DFT results

Crystal	Space group	Case	Theory	Remark	Result
Al2HfTi2O9	R-3c	-	r²SCAN	-	density 5.56 g cm⁻³; energy above the convex hull of competing phases 68 meV/atom; cohesive energy E_c 6.82 eV atom⁻¹
L10 NiCu (110)	P4/mmm	-	r²SCAN	-	γ_surf 2.13 J/m2
monoclinic Sc6O4Se5	C2/m	temperature: 300	r2SCAN+rVV10	-	c-axis lattice thermal conductivity at 300 K from the Boltzmann transport equation with r2SCAN 3.25 W m⁻¹ K⁻¹
triclinic In3Ga2Al5Sb8As2 (-123)	P1	-	r²SCAN	-	γ_surf 0.59 J/m2
G-type Nd2Si2O7	P21/c	-	r²SCAN	4f moments left out	net spin moment 0.00 μB/atom
rhombohedral HgGa2Si6Se2	R-3m	carriers: electrons	HSE06 with spin-orbit coupling where it matters, over all directions	-	electron effective mass m* 0.33 m₀
tetragonal Cd3Be11Te14	P-4m2	temperature: 300	r2SCAN+rVV10	-	c-axis lattice thermal conductivity at 300 K from the Boltzmann transport equation with r2SCAN 3.78 W m⁻¹ K⁻¹
tetragonal Sr10Au5Bi2Sb3	I4/mmm	temperature: 600, bands: hse06, carriers: electrons, doping: 19	phonons at Γ and the response to a field (r2SCAN+rVV10)	-	static dielectric constant used in AMSET 30.5; effective polar phonon energy 16 meV